DFT results

Mg4Mn9O13 in R3m | r2SCAN+U | average Bader charge of Mg: 1.75 e | average Bader charge of Mn: 1.48 e | average Bader charge of O: -1.56 e
CoNiP$_{2}$ in Pmc2$_{1}$ | r2SCAN | average Bader charge of Co: 0.27 e | average Bader charge of Ni: 0.25 e | average Bader charge of P: -0.26 e
K$_{2}$BaCd$_{2}$O$_{4}$ in C2/m | r2SCAN | average Bader charge of K: 0.82 e | average Bader charge of Ba: 1.51 e | average Bader charge of Cd: 1.04 e | average Bader charge of O: -1.31 e
KCuFeS$_{2}$ in I$\bar{4}$m2 | r2SCAN | average Bader charge of K: 0.83 e | average Bader charge of Cu: 0.44 e | average Bader charge of Fe: 0.94 e | average Bader charge of S: -1.11 e
CoPdAs in P4/nmm | r2SCAN | average Bader charge of Co: 0.12 e | average Bader charge of Pd: -0.01 e | average Bader charge of As: -0.11 e
C$_{3}$H$_{4}$FeO$_{5}$ in Pc | r2SCAN+U+rVV10 | average Bader charge of Fe: 1.54 e | average Bader charge of H: 0.19 e | average Bader charge of C: 1.32 e | average Bader charge of O: -1.25 e
Sr$_{8}$In$_{3}$ in P$\bar{1}$ | r2SCAN | average Bader charge of Sr: 1.12 e | average Bader charge of In: -2.98 e
CrF$_{3}$·9H$_{2}$O in R3 | r2SCAN+U+rVV10 | average Bader charge of Cr: 2.01 e | average Bader charge of O: -1.28 e | average Bader charge of H: 0.66 e | average Bader charge of F: -0.80 e
NH4CdPO4·H2O in Pnma | r2SCAN+rVV10 | average Bader charge of N: -1.20 e | average Bader charge of H: 0.55 e | average Bader charge of Cd: 1.41 e | average Bader charge of P: 3.85 e | average Bader charge of O: -1.47 e
YVSe$_{2}$S$_{2}$ in P$\bar{1}$ | r2SCAN+rVV10 | average Bader charge of Y: 1.99 e | average Bader charge of V: 1.50 e | average Bader charge of Se: -0.78 e | average Bader charge of S: -0.96 e
Ti$_{2}$VC$_{2}$ in Cmcm | r2SCAN | average Bader charge of Ti: 1.36 e | average Bader charge of V: 1.27 e | average Bader charge of C: -1.99 e
K$_{4}$IrO$_{4}$ in C2/m | r2SCAN | average Bader charge of K: 0.82 e | average Bader charge of Ir: 1.35 e | average Bader charge of O: -1.16 e
Y$_{3}$ScSb$_{2}$ in Immm | r2SCAN+rVV10 | average Bader charge of Y: 1.28 e | average Bader charge of Sc: 0.66 e | average Bader charge of Sb: -2.24 e
Ba$_{2}$Ni in P6$_{3}$mc | r2SCAN+rVV10 | average Bader charge of Ba: 0.72 e | average Bader charge of Ni: -1.44 e
C$_{17}$H$_{13}$F$_{4}$NO in P$\bar{1}$ | r2SCAN+rVV10 | average Bader charge of C: 0.26 e | average Bader charge of H: 0.07 e | average Bader charge of O: -1.14 e | average Bader charge of N: -1.34 e | average Bader charge of F: -0.68 e
K$_{4}$U$_{3}$TiS$_{8}$ in R$\bar{3}$m | r2SCAN+rVV10 | average Bader charge of K: 0.80 e | average Bader charge of U: 1.95 e | average Bader charge of Ti: 1.55 e | average Bader charge of S: -1.32 e
TlBrF$_{2}$ in C2/m | r2SCAN+rVV10 | average Bader charge of Tl: 1.63 e | average Bader charge of Br: -0.27 e | average Bader charge of F: -0.68 e
Sc$_{2}$NbRh$_{5}$ in Pbam | r2SCAN | average Bader charge of Sc: 1.59 e | average Bader charge of Nb: 1.36 e | average Bader charge of Rh: -0.91 e
Fe3RhAl4 in P4/mmm | r2SCAN | average Bader charge of Fe: -1.43 e | average Bader charge of Rh: -2.23 e | average Bader charge of Al: 1.63 e
Li2SiSe3 in Cmc21 | r2SCAN | average Bader charge of Li: 0.89 e | average Bader charge of Si: 2.23 e | average Bader charge of Se: -1.34 e
Ca2Mg5Zn4 in Immm | r2SCAN | average Bader charge of Ca: 1.31 e | average Bader charge of Mg: 1.04 e | average Bader charge of Zn: -1.89 e
Sc$_{4}$GeCSb in Cmcm | r2SCAN | average Bader charge of Sc: 1.56 e | average Bader charge of Ge: -2.09 e | average Bader charge of C: -2.27 e | average Bader charge of Sb: -1.89 e
La$_{8}$CoGa$_{3}$ in P6$_{3}$mc | r2SCAN | average Bader charge of La: 0.89 e | average Bader charge of Co: -1.80 e | average Bader charge of Ga: -1.78 e
SrZn3In in I4mm | r2SCAN | average Bader charge of Sr: 1.38 e | average Bader charge of Zn: -0.30 e | average Bader charge of In: -0.48 e